DFT results

HSE06, on the structure from r²SCAN+U predicts that sarcopside iron(II) orthophosphate has a high-frequency dielectric constant ε_∞ of 3.01.